{"formula": "a free-standing (011) film of 7 cation layers cut from antipolar orthorhombic (Pbca) Hf0.5Zr0.5O2", "case": "indexed on a 10.0 × 5.2 × 5.1 Å cell, Hf and Zr in alternate planes, bare", "xc": "r2SCAN+rVV10", "remark": "not checked against measurements", "average bond distance in metal layer 7 counting from the face with the higher vacuum energy [Å]": 2.041}
{"formula": "freestanding (101)-oriented HfO2 thin film 8 cation layers thick, cut from the ferroelectric orthorhombic Pca2_1 phase", "case": "P ∥ c, 3 NH3(ads) per face, 36 Å² cell", "xc": "r2SCAN+rVV10", "remark": "not checked against measurements; it may have no barrier to the lower form; only metastable", "mean metal–ligand bond distance ⟨d⟩ in metal layer 7 numbered from the positive polar face [Å]": 2.116, "mean metal–ligand bond distance ⟨d⟩ in metal layer 8 numbered from the positive polar face [Å]": 2.116}
{"formula": "freestanding (011)-oriented ZrO2 thin film 8 cation layers thick, cut from the ferroelectric orthorhombic Pca2_1 phase", "case": "P ∥ c, 3 NH3(ads) per face, 38 Å² cell", "xc": "r2SCAN+rVV10", "remark": "not checked against measurements; it may have no barrier to the lower form; only metastable", "mean metal–ligand bond distance ⟨d⟩ in metal layer 7 numbered from the positive polar face [Å]": 2.144, "mean metal–ligand bond distance ⟨d⟩ in metal layer 8 numbered from the positive polar face [Å]": 2.165}
{"formula": "free-standing (10-10)-cut membrane of corundum-structured Al2O3 (R-3c) comprising 13 cationic layers", "case": "indexing cell: 4.8 × 4.8 × 13.0 Å, adsorbates: none", "xc": "r2SCAN+rVV10", "remark": "not checked against measurements", "average bond distance in metal layer 7 counting inward from the surface (mean of top and bottom) [Å]": 1.897}